Crystal & Symmetry & Case & Theory & Remark & Seebeck coefficient at 900 K (doping 1e+18 per cm³) [μV/K] & Seebeck coefficient at 900 K (doping 1e+19 per cm³) [μV/K] & Seebeck coefficient at 900 K (doping 1e+20 per cm³) [μV/K] & Seebeck coefficient at 900 K (doping 1e+21 per cm³) [μV/K] \\
\hline
barium tetrafluoroberyllate (BaBeF4) & Pnma & holes & HSE06 with spin–orbit coupling & The holes are so heavy that they may hop rather than move in bands, which the calculation assumes & 936 & 738 & 539 & 341 \\
hafnium disulfide (HfS2) & Fd-3m & holes & HSE06 with spin–orbit coupling & - & 708 & 512 & 318 & 151 \\